ZnLa₂O₂Cl₄ [P4̄m2, tetragonal] | r²SCAN | total magnetic moment per atom: 0.00 μ_B/atom
Co₂TiLiH₆ [Fm3̄m, cubic] | r²SCAN | total magnetic moment per atom: 0.00 μ_B/atom